* Ba4GeSi (P4/mmm), (101) surface: r2SCAN meta-GGA (remark: on (101), N next to Ba, H to Ba and Si) barrier to splitting adsorbed NH3 in r2SCAN 0.56 eV, transition-state energy for splitting NH3 in r2SCAN -0.01 eV
* Hf$_{3}$InS$_{6}$ (R-3m), (0001) facet: r2SCAN meta-GGA (remark: on the second side of (0001), next to Hf and S) barrier to splitting gaseous H2 in r2SCAN 2.38 eV, energy of H2's fragments side by side in r2SCAN 2.18 eV, transition-state energy for splitting H2 in r2SCAN 2.38 eV
* GaITe (Pnma): r2SCAN+D4 net moment 0.00 μB per atom
* GeSiS3 (P21/c), (120) surface: r2SCAN meta-GGA surface energy 0.06 J/m²
* C$_{10}$Ta$_{5}$W$_{4}$ (P-1): r2SCAN meta-GGA net moment 0.00 μB per atom
* NbSiZr (I4/mmm): r2SCAN meta-GGA energy above competing phases 6 meV/atom, states at Fermi level 0.45 per eV per atom
* BNiPd$_{2}$ (Pnma): r2SCAN meta-GGA energy of formation -0.16 eV per atom
* ClLa$_{4}$PS$_{10}$Sc$_{4}$ (P1), (1-11) facet: r2SCAN meta-GGA surface energy 0.70 J/m²
* Al$_{7}$GaLa$_{7}$O$_{24}$Tl (R3): r2SCANh calculated band gap with spin-orbit coupling 2.81 eV, density 6.92 g/cm³, energy above competing phases 33 meV/atom
* Ba$_{6}$C$_{13}$Ca$_{6}$MgO$_{39}$ (R3): DD-r2SCANH with spin-orbit coupling excess of the least direct gap over the band gap by DD-r2SCANH 0.04 eV
* AgCu$_{2}$TaTe$_{4}$ (P-42m), H in an interstitial position ($\mathrm{H_{i}}$): r2SCAN, against HSE06's band edges defect's donor level, below the conduction-band bottom 1.23 eV, defect's acceptor level, above the valence-band top 0.91 eV, defect's deepest level, from the nearer band edge 0.82 eV, formation energy of interstitial H⁺ at the valence-band top 1.36 eV
* CaCdP$_{2}$S$_{6}$ (C2): r2SCAN+rVV10 net moment 0.00 μB per atom
* SSe$_{2}$Zr (P2$_{1}$/m): optB86b-vdW barrier to sliding 1.99 meV/Å², barrier to sliding, at the harder gap if there are two 1.99 meV/Å²
* trigonal tellurium (P3$_{1}$21), NM calculation: r2SCAN+rVV10 density 6.19 g/cm³, cohesive energy 2.51 eV/atom [lab value: Te (P3121): cohesive energy = 199 kJ/mol (standard atomisation enthalpy); Te (hexagonal-rhombohedral, metallic, P3121): density = 6.24 g/cm³]
* V3O7 (C2/m), (001) surface: r2SCAN meta-GGA surface energy 0.23 J/m²
* YMgAgAs2 (P3m1): r2SCAN+rVV10 energy of formation -0.96 eV per atom
* As$_{2}$NiRhYb (P4/nmm), (103) facet, NM calculation: r2SCAN meta-GGA work function 4.11 eV
* Ta3V7O25 (P4/n): r2SCAN meta-GGA net moment 0.00 μB per atom
* As$_{2}$In$_{3}$KSe$_{2}$ (I-4m2): r2SCAN+rVV10 calculated least direct gap 0.71 eV
* IrNi$_{5}$Te$_{4}$ (Pm): r2SCAN meta-GGA bulk modulus 81 GPa
* Cu$_{5}$LiO$_{12}$Pt$_{6}$ (P2/m): r2SCAN meta-GGA density 9.93 g/cm³, energy above competing phases 44 meV/atom, cohesive energy 4.45 eV/atom, states at Fermi level 0.12 per eV per atom
* chalcopyrite BeCN$_{2}$: DD-r2SCANH excess of the least direct gap over the band gap by DD-r2SCANH 0.00 eV
* Ge$_{3}$PSi$_{4}$Zr$_{4}$ (Amm2): r2SCAN meta-GGA net moment 0.00 μB per atom
* HfAl2Ge2 (P-3m1): r2SCAN meta-GGA energy of formation -0.15 eV per atom